Relaxed structures from a DFT study of Cu substituting for Co at the Σ3 (112)[1-10] symmetric tilt grain boundary in fluorite CoSi2

They can include metastable forms and reference structures, such as a clean host or a free molecule. Learned potentials proposed many of the starting structures, and made any amorphous part.

A slab (65 Co, 1 Cu and 132 Si atoms), relaxed in r2SCAN with the first 27 atoms held:
198
Lattice="11.276 0 0 0 9.2068 0 0 0 36.63" pbc="T T F"
Si 0.942 2.056 15.955
Si 4.701 2.056 15.955
Si 8.459 2.056 15.955
Co 0.942 4.343 16.138
Co 4.701 4.343 16.138
Co 8.459 4.343 16.138
Si 0.942 6.712 16.061
Si 4.701 6.712 16.061
Si 8.459 6.712 16.061
Si 2.821 5.323 17.182
Si 6.58 5.323 17.182
Si 10.339 5.323 17.182
Co 2.821 7.716 17.198
Co 6.58 7.716 17.198
Co 10.339 7.716 17.198
Si 2.821 0.9 17.333
Si 6.58 0.9 17.333
Si 10.339 0.9 17.333
Si 0.942 2.677 18.299
Si 4.701 2.677 18.299
Si 8.459 2.677 18.299
Co 0.942 4.953 18.475
Co 4.701 4.953 18.475
Co 8.459 4.953 18.475
Si 0.942 7.269 18.515
Si 4.701 7.269 18.515
Si 8.459 7.269 18.515
Co 6.577 4.175 6.507
Co 10.359 4.174 6.507
Si 6.606 6.403 6.556
Si 10.326 6.403 6.556
Si 2.829 6.492 6.562
Si 0.954 4.977 7.447
Si 4.706 4.979 7.448
Co 0.947 7.261 7.404
Co 4.709 7.261 7.405
Co 8.466 7.278 7.432
Si 0.954 0.344 7.505
Si 4.698 0.344 7.507
Si 8.463 0.355 7.517
Si 8.468 4.966 7.454
Co 2.827 1.194 8.481
Co 6.579 1.197 8.458
Co 10.351 1.197 8.457
Si 2.822 3.441 8.483
Si 2.828 8.101 8.498
Si 6.58 8.1 8.479
Si 10.352 8.1 8.478
Si 6.593 3.444 8.588
Si 10.328 3.444 8.588
Si 0.952 1.931 9.601
Si 4.702 1.931 9.601
Si 8.465 1.936 9.594
Co 0.969 4.234 9.599
Co 4.679 4.234 9.597
Co 8.462 4.244 9.646
Si 0.946 6.535 9.575
Si 4.703 6.535 9.576
Si 8.462 6.534 9.588
Si 6.583 0.43 10.639
Si 10.343 0.43 10.638
Co 6.578 7.322 10.64
Co 10.348 7.322 10.639
Si 2.825 0.429 10.653
Si 2.825 5.013 10.674
Si 6.563 5.014 10.671
Si 10.362 5.016 10.671
Co 2.825 7.318 10.652
Si 0.947 8.097 11.723
Si 4.703 8.097 11.723
Si 8.463 8.094 11.715
Co 0.942 1.176 11.772
Co 4.707 1.176 11.772
Co 8.463 1.176 11.768
Si 0.945 3.474 11.772
Si 4.699 3.474 11.771
Si 8.459 3.469 11.794
Si 2.821 6.545 12.819
Si 6.58 6.548 12.813
Si 10.337 6.548 12.812
Si 2.824 1.941 12.859
Si 6.583 1.941 12.86
Si 10.341 1.942 12.86
Co 2.822 4.241 12.858
Co 6.576 4.242 12.856
Co 10.344 4.242 12.856
Si 0.941 0.43 13.918
Si 4.702 0.431 13.918
Si 8.459 0.43 13.915
Si 0.945 5.032 13.923
Si 4.7 5.032 13.923
Si 8.46 5.031 13.922
Co 0.941 7.324 13.889
Co 4.702 7.324 13.889
Co 8.459 7.324 13.887
Si 2.822 8.105 14.909
Si 6.582 8.105 14.908
Si 10.338 8.105 14.908
Si 2.821 3.573 15.024
Si 6.58 3.574 15.023
Si 10.339 3.574 15.023
Co 2.822 1.179 15.099
Co 6.581 1.179 15.098
Co 10.338 1.179 15.098
Co 2.821 1.868 19.334
Co 6.581 1.868 19.335
Co 10.337 1.868 19.335
Si 2.821 8.74 19.432
Si 6.581 8.74 19.432
Si 10.338 8.74 19.432
Si 2.821 4.191 19.541
Si 6.58 4.191 19.541
Si 10.338 4.191 19.541
Si 0.941 1.144 20.521
Si 4.702 1.144 20.521
Si 8.459 1.145 20.529
Si 0.943 5.731 20.595
Si 4.7 5.731 20.595
Si 8.459 5.732 20.595
Co 0.942 8.067 20.587
Co 4.7 8.067 20.587
Co 8.459 8.068 20.589
Si 2.822 2.643 21.59
Si 6.583 2.643 21.59
Si 10.337 2.643 21.59
Co 2.821 4.959 21.677
Co 6.578 4.96 21.676
Co 10.34 4.961 21.677
Si 2.821 7.264 21.68
Si 6.579 7.266 21.683
Si 10.339 7.266 21.684
Co 0.939 1.894 22.676
Co 4.704 1.894 22.676
Co 8.46 1.894 22.689
Si 8.458 4.187 22.741
Si 0.941 4.19 22.752
Si 4.699 4.19 22.753
Si 0.944 8.802 22.759
Si 4.699 8.802 22.758
Si 8.46 8.803 22.76
Si 2.82 1.131 23.772
Si 6.577 1.141 23.801
Si 10.339 1.141 23.801
Si 2.823 5.723 23.843
Si 6.577 5.728 23.844
Si 10.346 5.728 23.844
Co 2.821 8.027 23.852
Co 6.574 8.04 23.851
Co 10.344 8.04 23.852
Si 0.94 2.651 24.862
Si 4.706 2.651 24.862
Si 8.461 2.651 24.881
Co 0.947 4.949 24.926
Co 4.7 4.949 24.926
Co 8.462 4.946 24.9
Si 8.459 7.246 24.905
Si 0.94 7.251 24.932
Si 4.701 7.251 24.931
Co 2.823 1.862 25.939
Co 6.576 1.889 25.989
Co 10.346 1.888 25.989
Si 2.823 4.197 26.009
Si 6.589 4.2 26.011
Si 10.333 4.199 26.01
Si 2.821 8.78 26.007
Si 6.572 8.79 26.012
Si 10.346 8.79 26.012
Si 8.463 5.716 27.044
Si 0.939 1.135 27.056
Si 4.705 1.136 27.055
Si 8.46 1.138 27.053
Si 0.946 5.699 27.076
Si 4.703 5.7 27.077
Co 0.947 8.013 27.144
Co 4.692 8.013 27.143
Co 8.457 8.021 27.077
Si 2.825 2.621 28.007
Si 6.579 2.685 28.144
Si 10.348 2.685 28.144
Si 2.819 7.181 28.116
Co 2.825 4.947 28.235
Co 6.601 4.997 28.193
Co 10.324 4.996 28.193
Si 6.594 7.231 28.179
Si 10.319 7.231 28.181
Si 8.463 4.13 29.135
Si 8.467 8.838 29.14
Co 8.465 1.86 29.249
Si 0.871 4.211 29.199
Si 4.778 4.211 29.198
Si 0.919 8.89 29.174
Si 4.739 8.89 29.173
Co 0.977 1.925 29.258
Co 4.676 1.925 29.259
Si 6.575 1.109 30.124
Si 10.356 1.108 30.123
Si 2.827 0.962 30.15
Cu 2.826 3.36 30.238

A slab (66 Co and 132 Si atoms), relaxed in r2SCAN with the first 27 atoms held:
198
Lattice="11.276 0 0 0 9.2068 0 0 0 36.63" pbc="T T F"
Si 0.942 2.056 15.955
Si 4.701 2.056 15.955
Si 8.459 2.056 15.955
Co 0.942 4.343 16.138
Co 4.701 4.343 16.138
Co 8.459 4.343 16.138
Si 0.942 6.712 16.061
Si 4.701 6.712 16.061
Si 8.459 6.712 16.061
Si 2.821 5.323 17.182
Si 6.58 5.323 17.182
Si 10.339 5.323 17.182
Co 2.821 7.716 17.198
Co 6.58 7.716 17.198
Co 10.339 7.716 17.198
Si 2.821 0.9 17.333
Si 6.58 0.9 17.333
Si 10.339 0.9 17.333
Si 0.942 2.677 18.299
Si 4.701 2.677 18.299
Si 8.459 2.677 18.299
Co 0.942 4.953 18.475
Co 4.701 4.953 18.475
Co 8.459 4.953 18.475
Si 0.942 7.269 18.515
Si 4.701 7.269 18.515
Si 8.459 7.269 18.515
Co 6.575 4.161 6.499
Co 10.373 4.209 6.487
Si 6.629 6.394 6.529
Si 2.782 6.534 6.526
Si 10.315 6.45 6.55
Co 4.699 7.258 7.324
Si 4.698 0.354 7.354
Si 0.95 5.024 7.428
Si 4.687 4.99 7.375
Si 8.472 4.981 7.428
Co 0.935 7.308 7.416
Co 8.451 7.299 7.444
Si 0.943 0.368 7.539
Si 8.463 0.36 7.548
Co 4.704 2.702 7.57
Si 2.756 3.463 8.436
Co 2.854 1.206 8.457
Co 6.559 1.215 8.454
Co 10.344 1.218 8.478
Si 2.844 8.119 8.48
Si 6.551 8.115 8.459
Si 10.34 8.115 8.495
Si 6.648 3.477 8.587
Si 10.332 3.465 8.574
Si 4.699 6.538 9.536
Si 0.963 1.938 9.595
Si 8.457 1.937 9.6
Co 4.678 4.23 9.567
Co 0.979 4.253 9.581
Co 8.473 4.259 9.64
Si 0.948 6.557 9.573
Si 8.456 6.55 9.587
Si 4.702 1.921 9.702
Si 2.816 0.429 10.643
Si 6.589 0.426 10.636
Si 10.341 0.436 10.648
Co 2.837 7.327 10.636
Co 6.559 7.326 10.624
Co 10.347 7.325 10.649
Si 2.844 5.023 10.674
Si 6.553 5.022 10.666
Si 10.372 5.023 10.67
Si 0.953 8.099 11.72
Si 4.701 8.093 11.729
Si 8.453 8.094 11.711
Co 0.947 1.184 11.768
Co 4.704 1.172 11.79
Co 8.456 1.181 11.769
Si 0.945 3.484 11.758
Si 4.696 3.496 11.765
Si 8.462 3.476 11.787
Co 6.575 4.245 12.85
Si 10.338 6.548 12.815
Si 2.821 6.551 12.807
Si 6.579 6.551 12.803
Si 2.821 1.946 12.87
Si 6.582 1.945 12.87
Si 10.341 1.944 12.859
Co 2.82 4.245 12.855
Co 10.346 4.244 12.852
Si 0.941 0.433 13.915
Si 4.7 0.427 13.93
Si 8.459 0.43 13.915
Si 0.946 5.035 13.924
Si 4.699 5.034 13.924
Si 8.459 5.031 13.92
Co 0.942 7.327 13.886
Co 4.702 7.322 13.89
Co 8.457 7.324 13.884
Si 2.821 8.104 14.908
Si 6.582 8.104 14.909
Si 10.338 8.107 14.908
Si 2.821 3.573 15.022
Si 6.58 3.575 15.021
Si 10.339 3.575 15.02
Co 2.821 1.177 15.102
Co 6.581 1.178 15.101
Co 10.338 1.18 15.098
Co 2.821 1.868 19.336
Co 6.58 1.868 19.337
Co 10.338 1.869 19.337
Si 2.821 8.74 19.431
Si 6.58 8.74 19.431
Si 10.339 8.74 19.43
Si 2.821 4.192 19.542
Si 6.58 4.192 19.542
Si 10.338 4.192 19.542
Si 0.942 1.146 20.528
Si 4.7 1.146 20.529
Si 8.459 1.146 20.529
Si 0.942 5.733 20.593
Si 4.701 5.732 20.593
Si 8.46 5.732 20.593
Co 0.942 8.069 20.587
Co 4.7 8.069 20.587
Co 8.459 8.069 20.587
Si 2.822 2.643 21.592
Si 6.581 2.643 21.592
Si 10.339 2.644 21.592
Co 2.821 4.962 21.675
Co 6.579 4.962 21.676
Co 10.338 4.962 21.676
Si 2.821 7.267 21.681
Si 6.58 7.267 21.681
Si 10.338 7.268 21.681
Co 0.942 1.898 22.688
Co 4.701 1.898 22.688
Co 8.46 1.898 22.688
Si 0.941 4.191 22.744
Si 4.699 4.191 22.744
Si 8.458 4.191 22.744
Si 0.942 8.807 22.757
Si 4.701 8.807 22.757
Si 8.46 8.807 22.757
Si 2.82 1.14 23.799
Si 6.579 1.14 23.799
Si 10.338 1.14 23.799
Si 2.823 5.731 23.842
Si 6.582 5.731 23.842
Si 10.341 5.731 23.842
Co 2.821 8.041 23.846
Co 6.58 8.041 23.846
Co 10.338 8.041 23.846
Si 0.944 2.653 24.879
Si 4.702 2.653 24.879
Si 8.461 2.653 24.879
Co 0.945 4.948 24.911
Co 4.703 4.948 24.911
Co 8.462 4.948 24.911
Si 0.941 7.25 24.913
Si 4.7 7.25 24.913
Si 8.459 7.25 24.913
Co 2.823 1.883 25.983
Co 6.582 1.883 25.983
Co 10.34 1.883 25.983
Si 2.823 4.193 26.006
Si 6.582 4.193 26.006
Si 10.34 4.193 26.006
Si 2.821 8.787 26.012
Si 6.58 8.787 26.012
Si 10.339 8.787 26.012
Si 0.943 1.134 27.055
Si 4.701 1.134 27.055
Si 8.46 1.134 27.055
Si 0.946 5.71 27.058
Si 4.705 5.71 27.058
Si 8.463 5.71 27.058
Co 0.94 8.012 27.099
Co 4.699 8.012 27.098
Co 8.457 8.012 27.099
Si 2.825 2.675 28.141
Si 6.584 2.675 28.142
Si 10.343 2.675 28.142
Co 2.825 4.982 28.183
Co 6.584 4.982 28.183
Co 10.343 4.982 28.183
Si 2.819 7.223 28.188
Si 6.577 7.223 28.188
Si 10.336 7.223 28.188
Si 0.946 4.133 29.139
Si 4.704 4.133 29.139
Si 8.463 4.133 29.139
Si 0.949 8.845 29.145
Si 4.708 8.845 29.145
Si 8.467 8.846 29.146
Co 0.947 1.865 29.246
Co 4.706 1.865 29.246
Co 8.464 1.866 29.246
Si 2.827 1.101 30.135
Si 6.586 1.101 30.135
Si 10.344 1.101 30.135

A slab (66 Co and 132 Si atoms), relaxed in r2SCAN with the first 27 atoms held:
198
Lattice="11.276 0 0 0 9.2068 0 0 0 36.63" pbc="T T F"
Si 0.942 2.056 15.955
Si 4.701 2.056 15.955
Si 8.459 2.056 15.955
Co 0.942 4.343 16.138
Co 4.701 4.343 16.138
Co 8.459 4.343 16.138
Si 0.942 6.712 16.061
Si 4.701 6.712 16.061
Si 8.459 6.712 16.061
Si 2.821 5.323 17.182
Si 6.58 5.323 17.182
Si 10.339 5.323 17.182
Co 2.821 7.716 17.198
Co 6.58 7.716 17.198
Co 10.339 7.716 17.198
Si 2.821 0.9 17.333
Si 6.58 0.9 17.333
Si 10.339 0.9 17.333
Si 0.942 2.677 18.299
Si 4.701 2.677 18.299
Si 8.459 2.677 18.299
Co 0.942 4.953 18.475
Co 4.701 4.953 18.475
Co 8.459 4.953 18.475
Si 0.942 7.269 18.515
Si 4.701 7.269 18.515
Si 8.459 7.269 18.515
Co 6.575 4.181 6.505
Co 10.359 4.181 6.506
Si 6.606 6.409 6.557
Si 10.325 6.408 6.558
Si 2.828 6.501 6.561
Si 0.954 4.984 7.446
Si 4.705 4.985 7.447
Co 0.946 7.268 7.403
Co 4.709 7.268 7.403
Co 8.465 7.284 7.432
Si 4.697 0.35 7.507
Si 0.954 0.35 7.506
Si 8.462 0.36 7.517
Si 8.466 4.972 7.453
Co 2.826 1.2 8.482
Co 6.578 1.204 8.458
Co 10.35 1.204 8.457
Si 2.821 3.447 8.484
Si 2.827 8.108 8.497
Si 6.579 8.107 8.479
Si 10.351 8.107 8.478
Si 6.592 3.451 8.587
Si 10.328 3.451 8.587
Si 0.951 1.938 9.602
Si 4.701 1.937 9.601
Si 8.464 1.942 9.594
Co 0.967 4.241 9.599
Co 4.679 4.24 9.597
Co 8.461 4.251 9.646
Si 0.945 6.541 9.575
Si 4.703 6.542 9.575
Si 8.461 6.54 9.588
Si 6.582 0.436 10.638
Si 10.342 0.436 10.638
Co 6.577 7.328 10.64
Co 10.348 7.328 10.639
Si 2.824 0.435 10.653
Si 2.825 5.018 10.674
Si 6.563 5.02 10.671
Si 10.361 5.021 10.671
Co 2.824 7.324 10.652
Si 0.946 8.102 11.724
Si 4.702 8.102 11.724
Si 8.462 8.099 11.716
Co 0.942 1.181 11.772
Co 4.707 1.181 11.772
Co 8.463 1.181 11.767
Si 0.945 3.479 11.771
Si 4.698 3.48 11.77
Si 8.459 3.474 11.793
Si 2.821 6.549 12.818
Si 6.58 6.551 12.812
Si 10.337 6.552 12.812
Si 2.824 1.945 12.86
Si 6.582 1.946 12.861
Si 10.341 1.946 12.861
Co 2.822 4.245 12.859
Co 6.576 4.246 12.857
Co 10.343 4.247 12.856
Si 0.941 0.433 13.917
Si 4.701 0.433 13.917
Si 8.459 0.432 13.914
Si 0.945 5.034 13.925
Si 4.7 5.035 13.924
Si 8.46 5.034 13.923
Co 0.94 7.327 13.89
Co 4.702 7.327 13.889
Co 8.459 7.327 13.887
Si 2.822 8.107 14.909
Si 6.582 8.107 14.909
Si 10.338 8.107 14.909
Si 2.821 3.574 15.024
Si 6.58 3.575 15.023
Si 10.339 3.575 15.023
Co 2.821 1.18 15.099
Co 6.581 1.181 15.098
Co 10.338 1.181 15.098
Co 2.821 1.869 19.334
Co 6.581 1.869 19.335
Co 10.338 1.869 19.335
Si 2.822 8.74 19.431
Si 6.581 8.74 19.431
Si 10.338 8.74 19.431
Si 2.821 4.193 19.541
Si 6.58 4.193 19.543
Si 10.338 4.193 19.543
Si 0.941 1.145 20.524
Si 4.702 1.146 20.524
Si 8.459 1.146 20.529
Si 0.943 5.732 20.595
Si 4.701 5.732 20.595
Si 8.46 5.732 20.594
Co 0.942 8.068 20.587
Co 4.701 8.068 20.587
Co 8.46 8.069 20.588
Si 2.822 2.644 21.589
Si 6.582 2.644 21.591
Si 10.337 2.644 21.591
Co 2.821 4.962 21.677
Co 6.579 4.963 21.678
Co 10.339 4.963 21.678
Si 2.821 7.269 21.685
Si 6.579 7.269 21.684
Si 10.338 7.269 21.684
Co 0.941 1.897 22.679
Co 4.703 1.897 22.68
Co 8.46 1.896 22.689
Si 0.942 4.193 22.75
Si 8.458 4.19 22.747
Si 4.699 4.193 22.75
Si 0.945 8.804 22.758
Si 4.698 8.804 22.758
Si 8.46 8.805 22.759
Si 2.821 1.135 23.777
Si 6.577 1.141 23.8
Si 10.34 1.141 23.799
Si 2.823 5.727 23.843
Si 6.58 5.732 23.844
Si 10.341 5.732 23.844
Co 2.821 8.034 23.856
Co 6.574 8.042 23.852
Co 10.344 8.043 23.852
Si 0.938 2.656 24.863
Si 4.705 2.657 24.863
Si 8.46 2.653 24.879
Co 8.461 4.947 24.912
Co 0.941 4.952 24.921
Co 4.705 4.953 24.922
Si 8.459 7.245 24.903
Si 0.939 7.255 24.937
Si 4.702 7.256 24.939
Co 2.822 1.875 25.95
Co 6.577 1.893 25.983
Co 10.343 1.893 25.983
Si 2.822 4.212 26.003
Si 6.586 4.203 26.016
Si 10.335 4.202 26.016
Si 2.82 8.786 26.012
Si 6.57 8.792 26.016
Si 10.346 8.793 26.016
Si 0.932 1.135 27.056
Si 4.711 1.136 27.057
Si 8.459 1.138 27.054
Si 0.95 5.703 27.075
Si 4.696 5.703 27.077
Si 8.462 5.715 27.062
Co 0.945 8.019 27.147
Co 8.456 8.015 27.065
Co 4.691 8.02 27.15
Si 2.824 2.631 28.01
Si 6.581 2.688 28.143
Si 10.345 2.687 28.143
Si 2.816 7.192 28.117
Co 2.822 4.978 28.201
Co 6.581 4.994 28.203
Co 10.343 4.993 28.202
Si 6.593 7.236 28.186
Si 10.318 7.235 28.188
Si 8.462 4.133 29.134
Si 8.466 8.826 29.135
Co 0.942 1.909 29.238
Co 4.71 1.913 29.239
Co 8.464 1.859 29.245
Si 0.952 8.894 29.18
Si 4.702 8.899 29.18
Si 0.887 4.221 29.279
Si 4.76 4.225 29.277
Si 6.578 1.074 30.105
Si 10.351 1.073 30.104
Co 2.825 3.336 30.059
Si 2.827 1.077 30.207
